Computed values

When triclinic C<sub>15</sub>H<sub>14</sub>O<sub>2</sub> in P-1 is calculated with r2SCAN+rVV10, the C24 is -1.1 GPa, the C25 is 0.1 GPa, the C26 is -0.1 GPa, the C34 is 2.7 GPa, the C35 is -3.1 GPa and the C36 is 0.2 GPa.

We ran DFT-r2SCAN on tetragonal Nb<sub>3</sub>As in P4<sub>2</sub>/n and found that its C11 is 258 GPa, its C12 is 176 GPa, its C13 is 146 GPa, its C33 is 274 GPa, its C44 is 69.7 GPa and its C66 is 110 GPa.